Simulation summary

Crystal	Symmetry	Functional	Remark	Formation energy from the elements [eV per atom]
Na2ScInCl6	R3	GGA-PBEsol	-	-1.77
MgScCuAg3	R3m	DFT-LDA	doubtful: it includes the strain energy of another functional's geometry	-0.14
Ag2CdGeSeTe3	Cm, monoclinic	r²SCAN	-	-0.24
Pb3Zr2SnO9	P3m1	DFT-LDA	doubtful: it includes the strain energy of another functional's geometry	-2.51
PdGa2	I4/mcm	PET-MAD-S 1.6 (machine-learned potential)	-	-0.40
AlIn3O4	Amm2, orthorhombic	r²SCAN	-	-1.81
Mg4InGaBi2N8	Pm, monoclinic	MACE-MPA-0 (machine-learned potential)	-	-0.15
CaIr2SiP	I4mm, tetragonal	r²SCAN	-	-0.99
Zr2Pd2LiAg	Amm2	HSE	-	-0.48
AgAl2O3I	Cm, monoclinic	r²SCAN	-	-2.05
NaSnN	P63mc, hexagonal	r²SCAN+D3(BJ)	-	-0.27
ZrAu2Al	P63/mmc, hexagonal	vdW-DF2	-	-0.47
Ca2NiAuIn4	Amm2, orthorhombic	GGA-PBEsol	-	-0.49
SrPbNb2O8	C2/m, monoclinic	GGA-PBEsol	-	-2.27
TaV2Mn	Immm, orthorhombic	HSE	-	0.19
ScNb3Zr2	P-62m, hexagonal	r²SCAN-L	-	0.22